formula, symmetry, functional, net moment [μB per atom]
Ca₄CrRhV₂O₁₂, P1̄, r2SCAN+U, 0.0
As₅Te₄, P3̄m1, vdW-DF-cx, 0.0
Hg₂WO₄ (mercurous tungstate), C2/c, HSEsol, 0.0
Lu₂CuMnO₆, P2₁/c, r2SCAN+U, 0.0
Na₃Ag₂AuS₃, Cmcm, r2SCANh, 0.0
Ta₃C₂S, R3m, r2SCAN meta-GGA, 0.0
Pb₂HfSnO₆, R3, r2SCAN+rVV10, 0.0
Sc₁₃Ni₄Ga₃, P4₂/nmc, r2SCAN meta-GGA, 0.0
LiPtSe, F4̄3m, r2SCAN+rVV10, 0.0
Ca3Y3Bi2Te4, P-3m1, rev-vdW-DF2, 0.0
La₇Pt₃, P6₃mc, r2SCAN meta-GGA, 0.0
Na₄Au₂O, P4/nmm, r2SCAN meta-GGA, 0.0
CsAgTe, R3m, r2SCAN+rVV10, 0.0
Hf₃Bi, I4̄, r2SCAN+rVV10, 0.0
ScW₂C₃, C2/m, r2SCAN meta-GGA, 0.0
Ac4AsS3, Cmmm, r2SCAN meta-GGA, 0.0